First-principles data

We ran PBEsol on triclinic In4Ga2AsP3Sb2 (P1) and found that its longitudinal speed of sound in a polycrystal is 4.342 km/s, its transverse speed of sound in a polycrystal is 2.399 km/s and its elastic Debye temperature is 266.4 K.
When Zr2MoAu (Fm-3m) is calculated with EAM (force field), the longitudinal speed of sound in a polycrystal is 4.378 km/s, the transverse speed of sound in a polycrystal is 1.592 km/s and the elastic Debye temperature is 197.0 K.
We ran PBEsol on orthorhombic Ga6P3As2Sb (Pmm2) and found that its longitudinal speed of sound in a polycrystal is 5.202 km/s, its transverse speed of sound in a polycrystal is 3.020 km/s and its elastic Debye temperature is 354.9 K.
We ran PBEsol on BeCd3Te2Se2 (Cmm2) and found that its longitudinal speed of sound in a polycrystal is 3.649 km/s, its transverse speed of sound in a polycrystal is 1.822 km/s and its elastic Debye temperature is 201.2 K.
When monoclinic ordered InAs0.25P0.75 (Cm) is calculated with PBEsol, the longitudinal speed of sound in a polycrystal is 4.559 km/s, the transverse speed of sound in a polycrystal is 2.459 km/s and the elastic Debye temperature is 275.7 K.
We ran PET-OMAD-S (machine-learned potential) on HfTa3CN3 (Pm-3m) and found that its longitudinal speed of sound in a polycrystal is 5.823 km/s, its transverse speed of sound in a polycrystal is 3.185 km/s and its elastic Debye temperature is 478.9 K.
When monoclinic CdZn5STe2Se3 (Cm) is calculated with PBEsol, the longitudinal speed of sound in a polycrystal is 4.056 km/s, the transverse speed of sound in a polycrystal is 2.092 km/s and the elastic Debye temperature is 240.2 K.
When monoclinic IrCuAl4 (C2/m) is calculated with PBEsol, the longitudinal speed of sound in a polycrystal is 5.532 km/s, the transverse speed of sound in a polycrystal is 2.827 km/s and the elastic Debye temperature is 390.8 K.
When cubic Ti3ZnC (Pm-3m) is calculated with PET-OMat-S (machine-learned potential), the longitudinal speed of sound in a polycrystal is 7.484 km/s, the transverse speed of sound in a polycrystal is 4.547 km/s and the elastic Debye temperature is 613.6 K.
When MgPtSn (F-43m) is calculated with PET-MAD-S 1.6 (machine-learned potential), the longitudinal speed of sound in a polycrystal is 3.607 km/s, the transverse speed of sound in a polycrystal is 1.559 km/s and the elastic Debye temperature is 189.9 K.
When orthorhombic BaSrMg4Cu4 (Cmmm) is calculated with PBEsol, the longitudinal speed of sound in a polycrystal is 3.927 km/s, the transverse speed of sound in a polycrystal is 1.992 km/s and the elastic Debye temperature is 236.9 K.
We ran GFN1-xTB (tight binding) on trigonal InGa5As6 (P31m) and found that its longitudinal speed of sound in a polycrystal is 4.255 km/s, its transverse speed of sound in a polycrystal is 2.239 km/s and its elastic Debye temperature is 257.9 K.
When antiperovskite Ba3SnO (Pm-3m) is calculated with PBEsol, the longitudinal speed of sound in a polycrystal is 3.677 km/s, the transverse speed of sound in a polycrystal is 2.182 km/s and the elastic Debye temperature is 228.3 K.
We ran SevenNet-l3i5 (machine-learned potential) on cubic Ca6Si2O (Fm-3m) and found that its longitudinal speed of sound in a polycrystal is 5.815 km/s, its transverse speed of sound in a polycrystal is 3.388 km/s and its elastic Debye temperature is 386.2 K.
We ran PBEsol on orthorhombic ScRuGa (Cmcm) and found that its longitudinal speed of sound in a polycrystal is 4.830 km/s, its transverse speed of sound in a polycrystal is 2.733 km/s and its elastic Debye temperature is 356.8 K.
We ran PBEsol on orthorhombic Ti3CN2 (Immm) and found that its longitudinal speed of sound in a polycrystal is 10.28 km/s, its transverse speed of sound in a polycrystal is 6.222 km/s and its elastic Debye temperature is 967.5 K.
We ran PBEsol on Sc2SeS2 (Pm) and found that its longitudinal speed of sound in a polycrystal is 4.799 km/s, its transverse speed of sound in a polycrystal is 2.747 km/s and its elastic Debye temperature is 323.8 K.
When orthorhombic Nb2Pd3Pt3 (C222) is calculated with PBEsol, the longitudinal speed of sound in a polycrystal is 5.175 km/s, the transverse speed of sound in a polycrystal is 2.694 km/s and the elastic Debye temperature is 362.4 K.
We ran PBEsol on orthorhombic V6Mo3AlZn2 (Immm) and found that its longitudinal speed of sound in a polycrystal is 5.873 km/s, its transverse speed of sound in a polycrystal is 2.519 km/s and its elastic Debye temperature is 354.0 K.
When orthorhombic LiNi2AsP (Cmcm) is calculated with PBEsol, the longitudinal speed of sound in a polycrystal is 5.205 km/s, the transverse speed of sound in a polycrystal is 2.346 km/s and the elastic Debye temperature is 328.6 K.
We ran PBEsol on monoclinic Ag3C3N3TeS2 (Cm) (remark: doubtful: it relaxed to a cell whose proportions differ from the given one's by over 8%) and found that its longitudinal speed of sound in a polycrystal is 3.348 km/s, its transverse speed of sound in a polycrystal is 1.440 km/s and its elastic Debye temperature is 168.8 K.
We ran PBEsol on orthorhombic LaAg3Si2 (Cmmm) and found that its longitudinal speed of sound in a polycrystal is 4.517 km/s, its transverse speed of sound in a polycrystal is 2.287 km/s and its elastic Debye temperature is 287.1 K.
We ran PBEsol on monoclinic PbZnCd2Se2Te2 (Cm) and found that its longitudinal speed of sound in a polycrystal is 2.933 km/s, its transverse speed of sound in a polycrystal is 1.434 km/s and its elastic Debye temperature is 154.1 K.
We ran PET-OMAD-S+D3(BJ) (machine-learned potential) on monoclinic SnSiGe4N8 (Pm) and found that its longitudinal speed of sound in a polycrystal is 6.697 km/s, its transverse speed of sound in a polycrystal is 3.660 km/s and its elastic Debye temperature is 526.4 K.